First-principles data

Task: estimate the PW91 result for a 2D sheet of PbSe (+2% biaxial strain in its plane).
Answer: electron affinity 3.38 eV

Q: What does PBE give for HfTa2Nb2Si5 (space group R3m)?
A: The formation energy is -0.22 eV per atom.

Q: What does LDA give for K5Sr2Sb3 (space group #139)?
A: The formation energy is -0.72 eV per atom.

Task: estimate the r²SCAN result for Ti5C2N3 (space group #12) (+1.5% biaxial strain in the (001) plane).
Answer: density of states within about 0.2 eV of the Fermi level 0.344 states/eV per atom, energy relative to the unstrained cell 8.264 meV/atom and mean in-plane stress, positive in tension 9.010 GPa

Q: What does optB86b-vdW give for In3Al2As5 (space group #160) (+2% biaxial strain in the (0001) plane) (remark: doubtful: the gap is so narrow that the bands may be crossed or inverted)?
A: The computed band gap is 0.11 eV.

Q: What does PET-OMAD-S (machine-learned potential) give for Ga4Sb3P (space group #215)?
A: The Vickers hardness (empirical estimate) is 4.531 GPa, the longitudinal speed of sound in a polycrystal is 4.196 km/s, the transverse speed of sound in a polycrystal is 2.367 km/s and the elastic Debye temperature is 264.0 K.

Task: estimate the HSEsol result for a sheet of NiSbS3 (remark: doubtful: a missing or small moment may come from starting with too little spin, or none).
Answer: ionization potential 5.49 eV

Q: What does MACE-MPA-0 (machine-learned potential) give for LiRhO2 (space group R-3m) (on the lattice of LiCoO2)?
A: The shear modulus (Hill average) is 69.67 GPa, the Young's modulus (Hill average) is 190.5 GPa, the elastic constant C11 is 312.5 GPa, the elastic constant C12 is 183.9 GPa, the elastic constant C13 is 209.5 GPa and the elastic constant C33 is 327.8 GPa.

Q: What does PET-OMat-S (machine-learned potential) give for Mg3CdS4 (space group #215)?
A: The volume is 23.8 Å³ per atom.

Q: What does PBE give for B2 IrAl (space group #221)?
A: The Poisson's ratio (Hill average) is 0.319, the longitudinal speed of sound in a polycrystal is 5.145 km/s, the transverse speed of sound in a polycrystal is 2.650 km/s and the elastic Debye temperature is 369.4 K.

Task: estimate the PET-OMat-S (machine-learned potential) result for Ni7Si4 (space group P-6m2) (+3% biaxial strain in the (0001) plane, other dimensions held).
Answer: energy relative to the unstrained cell 29.69 meV/atom and mean in-plane stress, positive in tension 12.83 GPa

Task: estimate the GFN1-xTB (tight binding) result for zinc-blende SiSn.
Answer: energy relative to the P-3m1 structure 128.0 meV/atom